Computed values

Within r²SCAN, Ta6WFe5 (Cmmm, orthorhombic) is found to have a ρλ product along the least favorable axis of 15.3 ×10⁻¹⁶ Ω m² and a current spin polarisation P of 24 %.